DFT results

crystal  symmetry  system  functional  remark  lowest optical phonon at the zone centre (negative if imaginary) [cm⁻¹]
layered LiCrO2  R-3m  +0.8% uniaxial strain along [0001]  rigid-ion Morse (force field)  not the ground state  250.6
C$_{12}$H$_{12}$S$_4$  P2$_1$/c, #14  under 2 GPa  r2SCAN+D3(BJ)  -  27.09
Cu$_2$CdSiS$_3$Se  Cm, #8  -  MACE-MPA-0 (machine-learned potential)  -  53.10
MgIn$_2$GaSn$_2$  Ibam, #72  -  GGA-PBEsol  -  24.18
Pt$_4$NiCd  P4/mmm, #123  -  r²SCAN  -  57.42
YCoOsGe2  I-4m2  -  MACE-MPA-0 (machine-learned potential)  -  81.50
PdPb3  Pmmn  -  PET-OMat-S (machine-learned potential)  -  -27.28
InSnSb  F$\bar{4}$3m, #216  -  PET-OMAD-S (machine-learned potential)  -  87.05
CrRh$_2$  I4/mmm, #139  -  HSE  -  131.1
AgNiAl$_2$  Pmma, #51  -  PET-OMat-S (machine-learned potential)  -  11.00
ScIn3AlN5  Imm2  -  GGA-PBEsol  -  79.64
Ba2Pt3AuSn4  P-4m2  -  PET-OMat-S (machine-learned potential)  -  -35.06
Ta$_2$MoSi$_2$  P4/mbm, #127  -  PET-OMat-S (machine-learned potential)  -  90.71
Nb$_5$Ag$_3$  Cmm2, #35  -  PET-OMat-S (machine-learned potential)  -  10.06
C$_{26}$H$_{10}$N$_4$  P$\bar{1}$, #2  under 8 GPa  rVV10  doubtful: the cell isn't fully relaxed  57.94
CoRu2Ag  P4/mmm  -  PET-OMat-S (machine-learned potential)  -  95.64